With r2SCAN + T-matrix and Boltzmann transport, we obtain for Cr_i in 4H-silicon carbide (4H, q = +1, S = 1/2, phonon–free-carrier scattering neglected, isotropic average) (remark: this method missed its lab check on dopants that give free carriers; the defect's scattering is probably a little low; leaves out scattering by the defect's spin or reorientation) a defect concentration giving ΔκL/κL,0 = −10% at 300 K of 7.4e+18 cm⁻³ and a defect concentration giving ΔκL/κL,0 = −50% at 300 K of 1.1e+20 cm⁻³.
With HSE06 (partly with r2SCAN force constants) + T-matrix and Boltzmann transport, we obtain for V on Zn's site in ZnInGaO4 in R3m (ordered model, charge +1, 2 unpaired electrons, no free-carrier scattering, averaged over directions) (remark: the same calculation in r2SCAN missed its lab check on dopants that give free carriers; the defect's scattering is probably a little low; leaves out scattering by the defect's spin or reorientation; the real, disordered material conducts heat much less well) a defect concentration giving ΔκL/κL,0 = −10% at 300 K of 2.4e+20 cm⁻³.
With HSE06 (partly with r2SCAN force constants) + T-matrix and Boltzmann transport, we obtain for Fe_i in rutile tin dioxide in P42/mnm (defects with charge +2 and 4 unpaired electrons, no phonon scattering by free carriers, mean over crystal directions) (remark: the same calculation in r2SCAN missed its lab check on dopants that give free carriers; the defect's scattering is probably a little low; leaves out scattering by the defect's spin or reorientation) a defect concentration giving ΔκL/κL,0 = −10% at 300 K of 1.7e+19 cm⁻³ and a defect concentration giving ΔκL/κL,0 = −50% at 300 K of 2.5e+20 cm⁻³.
With r2SCAN + T-matrix and Boltzmann transport, we obtain for Cl_Sb in zinc-blende gallium antimonide in F-43m (defects of charge +2, ignoring scattering from mobile carriers) (remark: this method missed its lab check on dopants that give free carriers; the defect's scattering is probably a little low; rough, as an atom is too loosely held to be harmonic) a defect concentration giving ΔκL/κL,0 = −10% at 300 K of 5e+17 cm⁻³ and a defect concentration giving ΔκL/κL,0 = −50% at 300 K of 1.5e+19 cm⁻³.